Simulation summary

Calculations on ordered Sr₀.₅Ca₀.₅Cl₂ [Cmmm, orthorhombic] with PBEsol yield a CBM effective mass of 0.52 m0.

With WC, we obtain for ZnSr₄S₅ [I4/mmm, tetragonal] a CBM effective mass of 0.32 m0.

With PBEsol+U, we obtain for Cd2Zn3Se2Te3 [R3m] (remark: doubtful: the gap is so narrow that the bands may be inverted) a CBM effective mass of 0.07 m0.

Calculations on Zn₄CdMgTe₆ [Pmm2, orthorhombic] with r2SCAN yield a CBM effective mass of 0.12 m0.

With AK13, we obtain for LiSb3O4F2 [Amm2] a CBM effective mass of 0.53 m0.

With r2SCAN, we obtain for TlNa₂PS₄ [I4̄2m, tetragonal] a CBM effective mass of 1.33 m0.

Calculations on Pb₃Sr₂BaS₆ [C2/m, monoclinic] with r2SCAN yield a CBM effective mass of 0.31 m0.

With r2SCAN-L, we obtain for CdCa₂TeO₆ [R3, rhombohedral] a CBM effective mass of 0.44 m0.

With PBEsol+SOC, we obtain for MnCN₂ [P6̄m2, hexagonal] (remark: doubtful: the gap is so narrow that the bands may be inverted) a CBM effective mass of 1.60 m0.

Calculations on LaCaNS [R3m, rhombohedral] with r2SCAN yield a CBM effective mass of 0.61 m0.

With LDA, we obtain for Ag₂Cs₂SeTe [P4mm, tetragonal] a CBM effective mass of 0.15 m0.

Calculations on Ga₂BaO₄ [Ama2, orthorhombic] with r2SCAN yield a CBM effective mass of 0.38 m0.

With HISS, we obtain for RhBaAsO₆ [P312, trigonal] a CBM effective mass of 3.94 m0.

With r2SCAN, we obtain for HfSn₂O₄ [P4₂/mbc, tetragonal] a CBM effective mass of 0.47 m0.

Calculations on CaZn2TeO6 [R3] with r2SCAN yield a CBM effective mass of 0.34 m0.

Calculations on ZnCu₂SiSe₂Te₂ [Fmm2, orthorhombic] with SCAN yield a CBM effective mass of 0.23 m0.

With TASK, we obtain for ZrNa₂F₆ [P6̄2m, hexagonal] (remark: doubtful) a CBM effective mass of 2.78 m0.

Calculations on Fr2NaScBr2Cl4 [I4/mmm] with AM05 (remark: doubtful) yield a CBM effective mass of 2.89 m0.

With PBEsol, we obtain for V₂ScYO₈ [I4̄, tetragonal] a CBM effective mass of 2.08 m0.

With r2SCAN, we obtain for PtLi₂Rb₂O₄ [C2/m, monoclinic] a CBM effective mass of 3.13 m0.

With r2SCAN, we obtain for Mg3CdSTe3 [R3m] a CBM effective mass of 0.21 m0.

With r2SCAN, we obtain for SnInAgO₄ [I4̄, tetragonal] a CBM effective mass of 0.26 m0.

With PBEsol, we obtain for BaSrB2O5 [P1] a CBM effective mass of 0.51 m0.

With PBEsol, we obtain for Cd₅PbS₆ [R3, rhombohedral] a CBM effective mass of 0.25 m0.

With PBEsol, we obtain for Cd₂PbSe₂S [Cm, monoclinic] (remark: doubtful) a CBM effective mass of 0.41 m0.

Calculations on Cs2Rb2NaLi3S4 [Fmm2] with MVS (remark: doubtful) yield a CBM effective mass of 0.82 m0.

Calculations on AuCa₂P [R3m, rhombohedral] with r2SCAN yield a CBM effective mass of 0.48 m0.

With mTASK, we obtain for SbAsS₃ [Pmn2₁, orthorhombic] a CBM effective mass of 0.66 m0.

With r2SCAN, we obtain for RbK₃Cs₄Te₄ [P4̄3m, cubic] a CBM effective mass of 0.33 m0.

With r2SCAN, we obtain for Bi₂Mg₂S₄BrCl [Cm, monoclinic] a CBM effective mass of 0.44 m0.

Calculations on AuRb₃Cl₂ [Immm, orthorhombic] with SG4 (remark: doubtful) yield a CBM effective mass of 0.63 m0.

With LDA, we obtain for Al₂Ga₂As₃Sb [Cmm2, orthorhombic] a CBM effective mass of 0.06 m0.